DFT results

According to PBEsol, a sheet of SnGe2Sb6Te12 has an ionization potential of 4.8 eV.

At the SevenNet-l3i5 (machine-learned potential) level, neutral V(O) (site 2 of 8) in monoclinic ZnMgO2 (space group Cm, monoclinic) (32-atom simulation cell, with respect to the elemental phases) shows a formation energy of 5.8 eV.

According to PBE, tetragonal Sr4As2O (100) (space group I4/mmm, tetragonal) (t_film = 12.2 Å) has a mean distance to the nearest neighbour of 2.742 Å, a distance between the film's outermost nuclei of 10.25 Å and a shortest distance between two atoms of 2.434 Å.

According to PBEsol, neutral V(W) (next to 8 Mo) in tetragonal Mo3W4 (space group I4/mmm, tetragonal) (35 atoms per supercell) has a density of states within about 0.4 eV of the Fermi level of 0.554 states/eV per atom.

At the r2SCAN level, Ge substituting for As in CdZnAs4 (space group F222) (1 in 16) shows a lattice constant a of 4.558 Å, a lattice constant b of 10.87 Å, a lattice constant c of 11.34 Å, a mean distance from the doped site to its 4 nearest neighbours of 2.537 Å and a change in volume per atom of 0.157 %.

According to PBE, a (001) surface slab of MoAs (molybdenum monoarsenide) (ca. 10 Å thick, outermost molybdenum exchanged for niobium) has a density of states within about 0.2 eV of the Fermi level of 0.803 states/eV per atom.

According to PBE, trigonal BiSnCuAu (11-20) (space group P3m1, trigonal) (t_film = 4.4 Å) has a mean distance to the nearest neighbour of 2.613 Å, a distance between the film's outermost nuclei of 2.736 Å and a shortest distance between two atoms of 2.580 Å.

At the PBEsol level, neutral V(Sb) (site 4 of 4) in orthorhombic Al2Ga5Sb7 (space group Imm2, orthorhombic) (28-atom simulation cell, with respect to the elemental phases) shows a formation energy of 2.6 eV.

According to LDA, neutral V(Sb) (next to 4 Al) in monoclinic Al3Ga2As3Sb2 (space group Cm, monoclinic) (30-atom simulation cell, with respect to the elemental phases) (remark: doubtful: it includes the strain energy of another functional's geometry) has a formation energy of 3.2 eV.

According to PBEsol, a (10-10) film of Sc2Al (about 13 Å thick, with Zr for the outermost Sc) has a computed band gap of 0.0 eV.

At the PBE+D3(BJ) level, HfTaSe2Te2 (space group Pm) shows a mean spacing of the layers of 6.356 Å.

At the PBEsol level, β-molybdenum monoboride (001) (t_film = 9.2 Å) shows a density of states within about 0.2 eV of the Fermi level of 0.645 states/eV per atom.

At the PBEsol level, orthorhombic Bi2HgSr2 (space group Ibam, orthorhombic) shows a density of states within about 0.4 eV of the Fermi level of 0.233 states/eV per atom.

According to PBE+D3, a sheet of In6Te2Se3S (space group Cm) (2 layers) (remark: doubtful) has an ionization potential of 5.3 eV.

According to PBEsol, a neutral La vacancy in hexagonal La2O3 (space group P-3m1) (30-atom cell) has a mean outward shift of the defect site's first shell of neighbours of 0.333 Å and a largest shift of a host atom of 0.903 Å.

At the PBE+D3(BJ) level, Fe substituting for Ga (site 4 of 4) in Ga4Se3S (space group P3m1) (under +2% of biaxial strain in the (0001) plane, 1 in 16) (remark: doubtful) shows a substitution energy of 1.8 eV.

According to r2SCAN, hexagonal Cu2ScN2I (space group P-6m2, hexagonal) has a density of states within about 0.2 eV of the Fermi level of 0.785 states/eV per atom.

According to PBE, fluorite-type CuAl2 (space group Fm-3m, cubic) has a density of states within about 0.4 eV of the Fermi level of 0.306 states/eV per atom.

At the PBEsol level, neutral In(Ag) (next to 12 Ag) in trigonal InAg3 (space group P-3m1, trigonal) (36 atoms per supercell) shows a density of states within about 0.4 eV of the Fermi level of 0.309 states/eV per atom.

At the WC level, trigonal BiSrSbO6 (space group P312, trigonal) shows a volume of 16 Å³/atom.

According to PBE, A15 Nb3Al (space group Pm-3n) has a volume of 18 Å³/atom.

According to r2SCAN, Al(Zn) in rock-salt zinc monoxide (site fraction 1/16) has a lattice constant a of 4.284 Å, a mean distance from the doped site to its 6 nearest neighbours of 1.959 Å and a change in volume per atom of 0.544 %.

According to PET-OMat-S (machine-learned potential), tetragonal Ga2Co (001) (space group P4/mmm, tetragonal) (t_film = 17.1 Å) has a surface energy of 1.0 J/m2.

In experiments on HfTiO4 (orthorhombic, Pbcn), the optical gap is 3.42 eV (film, as deposited, indirect allowed transition, XPS Hf:Ti 0.48:0.52, optical absorption). According to PBE, Nb(Hf) in tetragonal HfTiO4 (hafnium titanate) (space group I-4m2, tetragonal) (site fraction 1/5) has a computed widest gap near the Fermi level of 2.552 eV and a computed gap between filled and empty levels of 0.000 eV.